Relaxed structures from a DFT study of Sc at the Σ5 (001) twist grain boundary in bcc Mo

They can include metastable forms and reference structures, such as a clean host or a free molecule. Learned potentials proposed many of the starting structures, and made any amorphous part.

A periodic cell (Mo163Sc), relaxed in r2SCAN with the first 32 atoms held:
164
Lattice="9.9636 0 0 0 9.9636 0 -1.9842 1.9842 26.1971" pbc="T T T"
Mo 8.542 0.077 0
Mo 5.398 1.915 0
Mo 3.56 5.059 0
Mo 0.416 6.897 0
Mo 2.547 2.244 0.391
Mo 6.412 4.729 0.389
Mo 7.529 7.226 0.391
Mo 1.431 9.711 0.389
Mo 3.637 0.346 1.726
Mo 0.344 1.646 1.73
Mo 8.619 5.328 1.726
Mo 5.326 6.629 1.73
Mo 7.367 2.426 1.924
Mo 4.48 3.487 1.946
Mo 1.596 4.55 1.923
Mo 2.384 7.408 1.924
Mo 9.462 8.469 1.946
Mo 6.578 9.532 1.923
Mo 4.986 2.981 24.251
Mo 1.066 5.079 24.274
Mo 3.925 5.868 24.273
Mo 0.004 7.963 24.251
Mo 6.049 10.062 24.274
Mo -1.057 10.85 24.273
Mo 1.845 2.138 24.471
Mo -1.837 3.827 24.467
Mo 6.827 7.12 24.471
Mo 3.145 8.81 24.467
Mo 6.228 4.914 25.808
Mo -1.239 6.03 25.807
Mo 1.246 9.896 25.808
Mo 3.743 11.012 25.807
Mo 8.489 0.501 3.411
Mo 5.459 1.502 3.405
Mo 2.484 2.46 3.395
Mo 9.465 3.493 3.403
Mo 6.481 4.527 3.39
Mo 3.509 5.483 3.41
Mo 0.476 6.484 3.408
Mo 7.469 7.44 3.398
Mo 4.485 8.474 3.401
Mo 1.498 9.51 3.388
Mo 3.487 0.5 4.935
Mo 0.493 1.514 4.944
Mo 8.473 5.48 4.947
Mo 5.48 6.496 4.939
Mo 7.469 2.499 4.977
Mo 4.487 3.501 4.999
Mo 1.499 4.493 4.987
Mo 2.488 7.482 4.987
Mo 9.466 8.477 4.997
Mo 6.479 9.475 4.995
Mo 8.479 0.508 6.549
Mo 5.478 1.504 6.536
Mo 2.492 2.511 6.539
Mo -0.495 3.509 6.537
Mo 6.472 4.502 6.531
Mo 3.491 5.495 6.54
Mo 0.5 6.494 6.539
Mo 7.477 7.486 6.548
Mo 4.488 8.48 6.521
Mo 1.497 9.483 6.52
Mo 0.5 1.504 8.088
Mo 7.48 2.504 8.099
Mo 4.487 3.508 8.147
Mo 1.493 4.509 8.143
Mo 8.475 5.501 8.101
Mo 5.49 6.491 8.085
Mo 2.501 7.493 8.138
Mo 3.486 10.49 8.071
Mo -0.497 8.476 8.154
Mo 6.469 9.486 8.152
Mo 4.533 8.51 9.62
Mo 1.467 9.514 9.636
Mo 5.486 1.532 9.659
Mo 2.492 2.566 9.682
Mo -0.478 3.492 9.672
Mo 6.473 4.502 9.659
Mo 3.496 5.461 9.685
Mo 0.5 6.489 9.662
Mo 7.495 7.529 9.713
Mo 8.444 10.43 9.709
Mo 0.479 1.521 11.134
Mo 5.479 6.463 11.137
Mo 3.394 10.519 11.091
Mo 7.56 2.563 11.164
Mo 8.371 5.405 11.167
Mo 4.654 3.34 11.368
Mo 1.356 4.676 11.368
Sc 2.652 7.697 11.355
Mo -0.286 8.312 11.389
Mo 6.218 9.626 11.416
Mo 2.409 2.74 12.704
Mo 3.565 5.204 12.726
Mo 7.475 7.721 12.66
Mo 8.472 10.203 12.66
Mo -0.444 3.031 13.086
Mo 6.434 4.905 13.084
Mo 1.201 10.012 13.243
Mo 4.886 7.813 13.384
Mo 4.173 10.836 13.448
Mo 6.704 2.048 13.474
Mo -0.757 5.878 13.487
Mo 1.757 6.928 13.609
Mo 4.82 3.087 14.828
Mo 1.139 4.782 14.844
Mo -0.136 8.095 14.833
Mo 6.095 9.815 14.838
Mo 1.925 1.869 15.025
Mo 7.966 3.954 15.048
Mo 6.954 6.866 15.044
Mo 2.986 8.915 14.956
Mo -0.971 11.027 15.026
Mo 4.07 5.999 15.079
Mo 6.928 1.961 16.499
Mo -0.012 2.973 16.517
Mo 2.99 3.947 16.529
Mo 5.997 4.934 16.533
Mo -0.957 5.955 16.512
Mo 1.959 6.946 16.519
Mo 4.975 7.96 16.544
Mo 7.965 8.946 16.51
Mo 0.996 9.916 16.519
Mo 4.012 10.918 16.486
Mo 1.994 1.958 18.098
Mo 4.971 2.959 18.051
Mo 7.969 3.959 18.111
Mo 1.004 4.955 18.056
Mo 3.989 5.957 18.107
Mo 6.976 6.948 18.106
Mo -0.01 7.954 18.051
Mo 2.99 8.942 18.082
Mo 5.985 9.94 18.057
Mo -0.994 10.94 18.089
Mo 6.97 1.973 19.647
Mo 1.991 6.958 19.647
Mo 7.971 8.945 19.648
Mo 3.985 10.938 19.65
Mo 0 2.969 19.655
Mo 2.989 3.96 19.655
Mo 5.983 4.958 19.664
Mo -0.993 5.959 19.659
Mo 4.981 7.953 19.664
Mo 1 9.94 19.662
Mo 4.983 2.971 21.199
Mo 0.998 4.969 21.208
Mo 3.987 5.958 21.218
Mo 0.001 7.955 21.201
Mo 5.98 9.953 21.208
Mo -0.994 10.94 21.212
Mo 1.986 1.977 21.254
Mo 7.984 3.967 21.258
Mo 6.968 6.96 21.257
Mo 3.001 8.948 21.252
Mo 6.975 2.002 22.783
Mo 0.003 2.977 22.791
Mo 2.994 3.952 22.79
Mo 6.02 4.974 22.804
Mo -1.03 5.961 22.803
Mo 1.992 6.983 22.781
Mo 4.984 7.96 22.793
Mo 7.977 8.935 22.787
Mo 1.038 9.955 22.803
Mo 3.95 10.942 22.8

A periodic cell (Mo163Sc), relaxed in r2SCAN with the first 32 atoms held:
164
Lattice="9.9636 0 0 0 9.9636 0 -1.9842 1.9842 26.1971" pbc="T T T"
Mo 8.542 0.077 0
Mo 5.398 1.915 0
Mo 3.56 5.059 0
Mo 0.416 6.897 0
Mo 2.547 2.244 0.391
Mo 6.412 4.729 0.389
Mo 7.529 7.226 0.391
Mo 1.431 9.711 0.389
Mo 3.637 0.346 1.726
Mo 0.344 1.646 1.73
Mo 8.619 5.328 1.726
Mo 5.326 6.629 1.73
Mo 7.367 2.426 1.924
Mo 4.48 3.487 1.946
Mo 1.596 4.55 1.923
Mo 2.384 7.408 1.924
Mo 9.462 8.469 1.946
Mo 6.578 9.532 1.923
Mo 4.986 2.981 24.251
Mo 1.066 5.079 24.274
Mo 3.925 5.868 24.273
Mo 0.004 7.963 24.251
Mo 6.049 10.062 24.274
Mo -1.057 10.85 24.273
Mo 1.845 2.138 24.471
Mo -1.837 3.827 24.467
Mo 6.827 7.12 24.471
Mo 3.145 8.81 24.467
Mo 6.228 4.914 25.808
Mo -1.239 6.03 25.807
Mo 1.246 9.896 25.808
Mo 3.743 11.012 25.807
Mo 8.488 0.494 3.414
Mo 5.456 1.497 3.41
Mo 2.483 2.454 3.396
Mo 9.464 3.486 3.405
Mo 6.481 4.523 3.391
Mo 3.507 5.476 3.412
Mo 0.475 6.48 3.411
Mo 7.464 7.436 3.393
Mo 4.481 8.467 3.404
Mo 1.498 9.505 3.392
Mo 3.487 0.489 4.944
Mo 0.494 1.503 4.949
Mo 8.469 5.468 4.949
Mo 5.476 6.487 4.94
Mo 7.468 2.49 4.984
Mo 4.481 3.487 5
Mo 1.497 4.483 4.992
Mo 2.485 7.474 4.989
Mo 9.466 8.467 4.999
Mo 6.482 9.463 4.994
Mo 8.473 0.498 6.545
Mo 5.476 1.494 6.547
Mo 2.488 2.486 6.537
Mo -0.492 3.484 6.533
Mo 6.48 4.486 6.533
Mo 3.487 5.469 6.549
Mo 7.473 7.479 6.541
Mo 4.478 8.468 6.538
Mo 1.487 9.47 6.528
Mo 0.494 6.476 6.557
Mo 0.495 1.494 8.134
Mo 7.47 2.492 8.104
Mo 4.474 3.476 8.15
Mo 1.492 4.499 8.149
Mo 8.47 5.469 8.107
Mo 5.477 6.477 8.087
Mo 2.487 7.484 8.114
Mo 6.485 9.474 8.148
Mo 3.485 10.461 8.097
Mo -0.497 8.451 8.151
Mo 5.48 1.494 9.673
Mo 2.518 2.532 9.672
Mo -0.494 3.511 9.659
Mo 6.452 4.492 9.668
Mo 3.482 5.448 9.696
Mo 0.497 6.476 9.701
Mo 7.477 7.5 9.692
Mo 4.507 8.458 9.674
Mo 1.489 9.441 9.654
Mo 8.44 10.418 9.676
Mo 5.48 6.476 11.139
Mo 7.562 2.553 11.175
Mo 8.372 5.438 11.167
Mo 2.586 7.511 11.165
Mo 3.398 10.398 11.176
Sc 0.499 1.494 11.3
Mo 4.649 3.343 11.353
Mo 1.359 4.606 11.383
Mo -0.362 8.344 11.382
Mo 6.312 9.607 11.355
Mo 2.553 2.76 12.749
Mo 3.589 5.25 12.713
Mo 7.373 7.699 12.71
Mo 8.41 10.188 12.753
Mo -0.602 3.312 13.024
Mo 1.599 9.637 13.027
Mo 6.409 4.926 13.112
Mo 4.548 8.028 13.1
Mo 6.7 2.078 13.517
Mo -0.751 5.971 13.511
Mo 1.751 6.979 13.509
Mo 4.264 10.87 13.519
Mo 4.791 3.171 14.821
Mo 1.14 4.803 14.831
Mo -0.14 8.143 14.836
Mo 6.176 9.772 14.815
Mo 1.903 1.867 14.981
Mo 4.062 6.073 15.04
Mo 6.903 6.873 15.039
Mo -0.903 11.078 14.983
Mo 7.945 3.998 15.072
Mo 3.021 8.949 15.073
Mo 6.938 1.978 16.489
Mo -0.004 3.006 16.506
Mo 2.984 3.975 16.519
Mo 5.977 4.96 16.54
Mo -0.953 5.991 16.501
Mo 1.955 6.955 16.497
Mo 4.989 7.986 16.536
Mo 7.982 8.971 16.52
Mo 1.006 9.942 16.512
Mo 4.027 10.967 16.494
Mo 4.971 2.986 18.041
Mo 1.005 4.973 18.049
Mo -0.004 7.973 18.046
Mo 5.993 9.961 18.045
Mo 1.994 1.981 18.082
Mo 7.975 3.98 18.109
Mo 3.987 5.976 18.096
Mo 6.979 6.967 18.104
Mo 2.992 8.962 18.109
Mo -0.991 10.962 18.075
Mo 6.972 1.991 19.638
Mo 0.001 2.986 19.65
Mo 2.991 3.976 19.649
Mo 1.993 6.972 19.642
Mo 7.977 8.962 19.649
Mo 3.99 10.955 19.648
Mo 5.983 4.973 19.665
Mo -0.993 5.974 19.651
Mo 4.987 7.97 19.66
Mo 1.005 9.957 19.655
Mo 1.986 1.989 21.247
Mo 4.986 2.984 21.196
Mo 0.998 4.981 21.203
Mo 3.986 5.969 21.215
Mo 0.005 7.968 21.197
Mo 5.981 9.964 21.203
Mo -0.994 10.951 21.207
Mo 7.986 3.976 21.256
Mo 6.97 6.971 21.255
Mo 3.003 8.96 21.256
Mo 6.976 2.007 22.779
Mo 0.004 2.983 22.788
Mo 2.995 3.957 22.786
Mo 6.019 4.98 22.803
Mo -1.031 5.967 22.798
Mo 1.994 6.989 22.781
Mo 4.987 7.966 22.792
Mo 7.978 8.94 22.785
Mo 1.037 9.963 22.799
Mo 3.952 10.948 22.797

A slab (Mo163Sc), relaxed in r2SCAN with the first 32 atoms held:
164
Lattice="9.9636 0 0 0 9.9636 0 0 0 38.3" pbc="T T F"
Mo 6.091 0.108 15.738
Mo 8.925 0.887 15.743
Mo 5.013 2.987 15.703
Mo 1.109 5.09 15.738
Mo 3.943 5.869 15.743
Mo 0.031 7.969 15.703
Mo 1.841 2.189 15.95
Mo 8.189 3.787 15.952
Mo 6.823 7.171 15.95
Mo 3.207 8.769 15.952
Mo 3.747 1.057 17.239
Mo 6.282 4.921 17.241
Mo 8.729 6.039 17.239
Mo 1.3 9.903 17.241
Mo 6.525 2.136 17.725
Mo 3.495 3.86 17.706
Mo 1.543 7.118 17.725
Mo 8.477 8.842 17.706
Mo 9.441 1.721 18.032
Mo 0.591 4.265 18.031
Mo 4.458 6.703 18.032
Mo 5.572 9.247 18.031
Mo 1.653 2.368 19.405
Mo 8.374 3.621 19.4
Mo 6.635 7.35 19.405
Mo 3.392 8.603 19.4
Mo 7.506 0.505 19.589
Mo 4.61 1.551 19.585
Mo 5.417 4.436 19.588
Mo 2.524 5.487 19.589
Mo 9.592 6.533 19.585
Mo 0.435 9.418 19.588
Sc 3.058 9.019 6.083
Mo 6.084 0.267 6.507
Mo 8.88 0.825 6.521
Mo 2.163 2.212 6.516
Mo 4.902 2.729 6.487
Mo 8.124 4.182 6.51
Mo 0.911 4.754 6.503
Mo 6.917 6.789 6.522
Mo 4.059 6.092 6.564
Mo 0.123 8.065 6.56
Mo 1.012 0.005 7.936
Mo 0.023 2.978 7.947
Mo 3.035 4.01 7.948
Mo 6.008 4.971 7.937
Mo 8.997 5.997 7.945
Mo 2.022 6.977 7.924
Mo 5.027 7.952 7.938
Mo 8.001 8.947 7.925
Mo 4.017 0.991 7.996
Mo 7.034 2.015 7.952
Mo 9.014 0.976 9.539
Mo 5.011 2.976 9.531
Mo 1.037 5.002 9.525
Mo 0.036 7.972 9.547
Mo 3.019 8.964 9.498
Mo 6.018 9.962 9.538
Mo 2.02 1.999 9.555
Mo 8.009 3.991 9.557
Mo 4.023 5.981 9.556
Mo 6.991 6.974 9.552
Mo 4.012 0.995 11.128
Mo 7.003 1.997 11.104
Mo 0.03 2.976 11.104
Mo 3.023 3.984 11.101
Mo 6.015 4.987 11.112
Mo 9.004 5.979 11.112
Mo 2.031 6.984 11.101
Mo 5.013 7.973 11.103
Mo 8.007 8.961 11.094
Mo 1.039 9.957 11.11
Mo 6.012 0.01 12.672
Mo 9.005 0.987 12.67
Mo 2.017 1.999 12.722
Mo 5.016 2.984 12.661
Mo 8.016 3.982 12.724
Mo 1.028 4.994 12.666
Mo 4.022 5.968 12.679
Mo 6.994 6.976 12.718
Mo 0.032 7.974 12.668
Mo 3.032 8.961 12.712
Mo 7.004 2.012 14.233
Mo 0.032 2.989 14.227
Mo 3.025 3.965 14.231
Mo 2.024 6.993 14.231
Mo 5.015 7.971 14.224
Mo 8.008 8.946 14.231
Mo 1.071 0.008 14.261
Mo 3.977 0.987 14.265
Mo 6.054 4.993 14.262
Mo 8.961 5.966 14.263
Mo 2.522 0.504 21.051
Mo 9.501 1.537 21.054
Mo 6.526 2.494 21.066
Mo 3.499 3.496 21.064
Mo 0.528 4.455 21.055
Mo 7.504 5.486 21.051
Mo 4.519 6.518 21.055
Mo 1.544 7.476 21.066
Mo 8.481 8.478 21.064
Mo 5.51 9.437 21.055
Mo 1.528 2.488 22.621
Mo 8.499 3.503 22.622
Mo 6.51 7.47 22.621
Mo 3.518 8.484 22.622
Mo 7.503 0.505 22.658
Mo 4.517 1.502 22.658
Mo 5.509 4.49 22.658
Mo 2.521 5.487 22.658
Mo 9.499 6.484 22.658
Mo 0.527 9.472 22.658
Mo 2.521 0.503 24.197
Mo 9.496 1.506 24.197
Mo 6.511 2.498 24.196
Mo 3.518 3.491 24.203
Mo 0.531 4.49 24.196
Mo 7.503 5.484 24.197
Mo 4.514 6.488 24.197
Mo 1.529 7.48 24.196
Mo 8.499 8.473 24.203
Mo 5.513 9.471 24.196
Mo 7.502 0.508 25.804
Mo 4.522 1.503 25.803
Mo 1.528 2.497 25.782
Mo 8.497 3.492 25.795
Mo 5.511 4.489 25.802
Mo 2.52 5.49 25.804
Mo 9.504 6.485 25.803
Mo 6.51 7.479 25.782
Mo 3.515 8.474 25.796
Mo 0.529 9.47 25.802
Mo 2.521 0.495 27.344
Mo 9.487 1.502 27.342
Mo 6.509 2.498 27.317
Mo 3.529 3.493 27.345
Mo 0.53 4.501 27.341
Mo 7.503 5.477 27.344
Mo 4.505 6.484 27.342
Mo 1.527 7.479 27.317
Mo 8.511 8.475 27.345
Mo 5.512 9.483 27.341
Mo 1.526 2.497 28.899
Mo 6.508 7.478 28.899
Mo 7.484 0.514 28.982
Mo 4.525 1.522 28.984
Mo 8.492 3.476 28.983
Mo 5.531 4.481 28.982
Mo 2.502 5.496 28.982
Mo 9.506 6.504 28.984
Mo 3.51 8.457 28.983
Mo 0.549 9.463 28.982
Mo 6.509 2.5 30.324
Mo 1.528 7.481 30.324
Mo 2.536 0.636 30.422
Mo 9.626 1.488 30.421
Mo 3.388 3.509 30.424
Mo 0.515 4.362 30.42
Mo 7.517 5.617 30.422
Mo 4.644 6.47 30.421
Mo 8.37 8.491 30.424
Mo 5.497 9.344 30.42
Mo 1.525 2.5 31.806
Mo 6.507 7.482 31.805

A slab (Mo163Sc), relaxed in r2SCAN with the first 32 atoms held:
164
Lattice="9.9636 0 0 0 9.9636 0 0 0 38.3" pbc="T T F"
Mo 6.091 0.108 15.738
Mo 8.925 0.887 15.743
Mo 5.013 2.987 15.703
Mo 1.109 5.09 15.738
Mo 3.943 5.869 15.743
Mo 0.031 7.969 15.703
Mo 1.841 2.189 15.95
Mo 8.189 3.787 15.952
Mo 6.823 7.171 15.95
Mo 3.207 8.769 15.952
Mo 3.747 1.057 17.239
Mo 6.282 4.921 17.241
Mo 8.729 6.039 17.239
Mo 1.3 9.903 17.241
Mo 6.525 2.136 17.725
Mo 3.495 3.86 17.706
Mo 1.543 7.118 17.725
Mo 8.477 8.842 17.706
Mo 9.441 1.721 18.032
Mo 0.591 4.265 18.031
Mo 4.458 6.703 18.032
Mo 5.572 9.247 18.031
Mo 1.653 2.368 19.405
Mo 8.374 3.621 19.4
Mo 6.635 7.35 19.405
Mo 3.392 8.603 19.4
Mo 7.506 0.505 19.589
Mo 4.61 1.551 19.585
Mo 5.417 4.436 19.588
Mo 2.524 5.487 19.589
Mo 9.592 6.533 19.585
Mo 0.435 9.418 19.588
Sc 5.984 9.916 6.077
Mo 2.112 2.175 6.524
Mo 8.12 4.215 6.506
Mo 0.906 4.785 6.506
Mo 4.135 6.241 6.487
Mo 6.867 6.761 6.517
Mo 0.165 8.148 6.521
Mo 2.944 8.716 6.514
Mo 8.918 0.895 6.558
Mo 4.985 2.884 6.569
Mo 1.035 0.025 7.932
Mo 4.01 1.016 7.943
Mo 7.013 1.993 7.923
Mo 0.039 2.97 7.94
Mo 3.026 4 7.932
Mo 8.022 8.965 7.934
Mo 5.999 4.961 7.952
Mo 9.012 5.987 7.952
Mo 2.002 6.956 7.952
Mo 5.018 7.978 7.991
Mo 6.018 0.008 9.486
Mo 7.997 3.971 9.536
Mo 1.025 4.981 9.544
Mo 4.024 5.99 9.536
Mo 0.024 7.99 9.536
Mo 9.002 0.995 9.551
Mo 2.045 1.997 9.554
Mo 5.014 2.985 9.553
Mo 7.015 6.973 9.556
Mo 3.019 8.973 9.552
Mo 1.034 0.005 11.108
Mo 4.02 0.994 11.114
Mo 7.002 1.989 11.099
Mo 0.026 2.991 11.1
Mo 3.027 3.977 11.1
Mo 6.019 4.979 11.113
Mo 9.001 5.993 11.115
Mo 2.029 6.978 11.106
Mo 5.019 7.973 11.116
Mo 8.001 8.971 11.098
Mo 6.011 0.011 12.664
Mo 9.006 0.985 12.678
Mo 2.021 2.001 12.719
Mo 5.015 2.992 12.669
Mo 8.016 3.979 12.712
Mo 1.028 4.992 12.677
Mo 4.021 5.975 12.671
Mo 6.998 6.976 12.721
Mo 0.032 7.973 12.661
Mo 3.032 8.963 12.722
Mo 7.007 2.014 14.23
Mo 0.033 2.99 14.226
Mo 3.025 3.965 14.232
Mo 2.025 6.996 14.234
Mo 5.016 7.972 14.229
Mo 8.008 8.948 14.23
Mo 1.071 0.01 14.263
Mo 3.979 0.988 14.261
Mo 6.055 4.991 14.261
Mo 8.959 5.968 14.262
Mo 2.522 0.504 21.051
Mo 9.501 1.537 21.055
Mo 6.526 2.494 21.066
Mo 3.5 3.496 21.064
Mo 0.528 4.455 21.055
Mo 7.505 5.486 21.052
Mo 4.519 6.518 21.055
Mo 1.545 7.475 21.066
Mo 8.481 8.478 21.064
Mo 5.51 9.437 21.054
Mo 1.528 2.488 22.621
Mo 8.499 3.503 22.622
Mo 6.51 7.47 22.621
Mo 3.518 8.485 22.622
Mo 7.503 0.505 22.658
Mo 4.517 1.502 22.658
Mo 5.509 4.49 22.658
Mo 2.522 5.487 22.658
Mo 9.499 6.484 22.658
Mo 0.527 9.472 22.658
Mo 2.521 0.503 24.197
Mo 9.497 1.506 24.197
Mo 6.511 2.498 24.196
Mo 3.518 3.491 24.203
Mo 0.531 4.49 24.196
Mo 7.503 5.485 24.197
Mo 4.515 6.488 24.197
Mo 1.53 7.48 24.196
Mo 8.499 8.473 24.203
Mo 5.513 9.471 24.196
Mo 7.502 0.508 25.804
Mo 4.522 1.503 25.803
Mo 1.528 2.497 25.782
Mo 8.497 3.492 25.796
Mo 5.511 4.489 25.803
Mo 2.52 5.49 25.804
Mo 9.504 6.485 25.803
Mo 6.51 7.479 25.782
Mo 3.515 8.474 25.795
Mo 0.53 9.47 25.803
Mo 2.521 0.495 27.344
Mo 9.487 1.502 27.342
Mo 6.509 2.498 27.317
Mo 3.529 3.493 27.345
Mo 0.53 4.501 27.341
Mo 7.503 5.477 27.345
Mo 4.505 6.484 27.342
Mo 1.527 7.48 27.317
Mo 8.511 8.475 27.345
Mo 5.512 9.483 27.341
Mo 1.526 2.496 28.899
Mo 6.508 7.478 28.899
Mo 7.484 0.514 28.982
Mo 4.525 1.522 28.984
Mo 8.492 3.476 28.983
Mo 5.531 4.482 28.982
Mo 2.502 5.496 28.982
Mo 9.507 6.504 28.984
Mo 3.51 8.457 28.983
Mo 0.549 9.463 28.982
Mo 6.51 2.5 30.324
Mo 1.528 7.482 30.324
Mo 2.536 0.635 30.422
Mo 9.626 1.488 30.421
Mo 3.388 3.51 30.424
Mo 0.515 4.362 30.42
Mo 7.517 5.617 30.422
Mo 4.644 6.47 30.421
Mo 8.37 8.492 30.424
Mo 5.497 9.343 30.42
Mo 1.526 2.5 31.806
Mo 6.508 7.482 31.806

A slab (Mo163Sc), relaxed in r2SCAN with the first 32 atoms held:
164
Lattice="9.9636 0 0 0 9.9636 0 0 0 38.3" pbc="T T F"
Mo 6.091 0.108 15.738
Mo 8.925 0.887 15.743
Mo 5.013 2.987 15.703
Mo 1.109 5.09 15.738
Mo 3.943 5.869 15.743
Mo 0.031 7.969 15.703
Mo 1.841 2.189 15.95
Mo 8.189 3.787 15.952
Mo 6.823 7.171 15.95
Mo 3.207 8.769 15.952
Mo 3.747 1.057 17.239
Mo 6.282 4.921 17.241
Mo 8.729 6.039 17.239
Mo 1.3 9.903 17.241
Mo 6.525 2.136 17.725
Mo 3.495 3.86 17.706
Mo 1.543 7.118 17.725
Mo 8.477 8.842 17.706
Mo 9.441 1.721 18.032
Mo 0.591 4.265 18.031
Mo 4.458 6.703 18.032
Mo 5.572 9.247 18.031
Mo 1.653 2.368 19.405
Mo 8.374 3.621 19.4
Mo 6.635 7.35 19.405
Mo 3.392 8.603 19.4
Mo 7.506 0.505 19.589
Mo 4.61 1.551 19.585
Mo 5.417 4.436 19.588
Mo 2.524 5.487 19.589
Mo 9.592 6.533 19.585
Mo 0.435 9.418 19.588
Sc 8.947 1.025 6.077
Mo 5.786 0.137 6.511
Mo 5.276 2.874 6.487
Mo 7.747 4.056 6.513
Mo 1.218 4.885 6.521
Mo 3.818 6.101 6.505
Mo 7.171 6.842 6.527
Mo 3.256 8.857 6.506
Mo 1.911 2.01 6.571
Mo 9.906 8.055 6.562
Mo 0.051 2.996 7.94
Mo 3.037 3.978 7.933
Mo 9.019 5.969 7.929
Mo 2.003 6.967 7.941
Mo 5.026 7.956 7.947
Mo 8.003 8.945 7.935
Mo 1.026 9.955 7.927
Mo 3.994 1.006 7.951
Mo 7.012 1.987 7.995
Mo 5.993 5.006 7.957
Mo 9.003 0.985 9.487
Mo 5.027 2.984 9.532
Mo 1.029 4.961 9.543
Mo 4.013 5.975 9.544
Mo 0.032 7.966 9.55
Mo 3.007 8.969 9.536
Mo 6.007 9.957 9.543
Mo 2.02 1.991 9.567
Mo 8.009 3.986 9.552
Mo 7.024 6.983 9.554
Mo 1.028 0.002 11.11
Mo 4.012 0.992 11.112
Mo 7.008 1.991 11.116
Mo 0.031 2.981 11.104
Mo 3.018 3.979 11.1
Mo 6.014 4.974 11.117
Mo 8.999 5.976 11.108
Mo 2.025 6.981 11.1
Mo 5.029 7.965 11.102
Mo 8.011 8.966 11.099
Mo 6.006 0.009 12.675
Mo 9.004 0.984 12.665
Mo 2.016 1.993 12.725
Mo 5.02 2.986 12.663
Mo 8.013 3.981 12.722
Mo 1.032 4.983 12.672
Mo 4.019 5.968 12.677
Mo 7 6.98 12.718
Mo 0.032 7.967 12.669
Mo 3.03 8.96 12.711
Mo 7.005 2.012 14.235
Mo 0.033 2.988 14.225
Mo 3.024 3.965 14.23
Mo 2.026 6.995 14.233
Mo 5.015 7.967 14.225
Mo 8.006 8.946 14.23
Mo 1.07 0.007 14.261
Mo 3.978 0.983 14.261
Mo 6.054 4.987 14.264
Mo 8.959 5.969 14.262
Mo 2.523 0.504 21.051
Mo 9.501 1.537 21.055
Mo 6.526 2.493 21.066
Mo 3.5 3.496 21.064
Mo 0.528 4.455 21.055
Mo 7.504 5.485 21.052
Mo 4.519 6.518 21.055
Mo 1.544 7.475 21.066
Mo 8.481 8.478 21.064
Mo 5.51 9.436 21.055
Mo 1.528 2.488 22.621
Mo 8.499 3.503 22.622
Mo 6.51 7.47 22.621
Mo 3.518 8.484 22.622
Mo 7.503 0.505 22.658
Mo 4.518 1.502 22.658
Mo 5.509 4.49 22.658
Mo 2.522 5.486 22.658
Mo 9.499 6.483 22.658
Mo 0.527 9.472 22.658
Mo 2.521 0.503 24.197
Mo 9.496 1.506 24.197
Mo 6.511 2.498 24.196
Mo 3.518 3.491 24.203
Mo 0.531 4.489 24.196
Mo 7.503 5.484 24.197
Mo 4.515 6.488 24.197
Mo 1.53 7.479 24.196
Mo 8.499 8.473 24.203
Mo 5.513 9.471 24.196
Mo 7.502 0.508 25.804
Mo 4.522 1.503 25.803
Mo 1.528 2.497 25.782
Mo 8.497 3.492 25.796
Mo 5.512 4.488 25.803
Mo 2.52 5.49 25.804
Mo 9.504 6.484 25.803
Mo 6.51 7.479 25.782
Mo 3.515 8.474 25.796
Mo 0.53 9.47 25.803
Mo 2.522 0.495 27.344
Mo 9.487 1.502 27.342
Mo 6.509 2.498 27.317
Mo 3.529 3.493 27.345
Mo 0.53 4.501 27.341
Mo 7.503 5.477 27.344
Mo 4.505 6.484 27.342
Mo 1.527 7.479 27.317
Mo 8.511 8.475 27.345
Mo 5.512 9.483 27.341
Mo 1.526 2.496 28.899
Mo 6.508 7.478 28.9
Mo 7.484 0.514 28.982
Mo 4.525 1.522 28.984
Mo 8.493 3.475 28.983
Mo 5.532 4.481 28.982
Mo 2.502 5.496 28.982
Mo 9.507 6.504 28.984
Mo 3.511 8.457 28.983
Mo 0.55 9.463 28.982
Mo 6.51 2.499 30.324
Mo 1.528 7.481 30.324
Mo 2.536 0.635 30.422
Mo 9.625 1.488 30.421
Mo 3.388 3.509 30.424
Mo 0.516 4.362 30.42
Mo 7.518 5.617 30.422
Mo 4.643 6.47 30.421
Mo 8.37 8.491 30.424
Mo 5.498 9.344 30.42
Mo 1.525 2.499 31.806
Mo 6.507 7.481 31.805
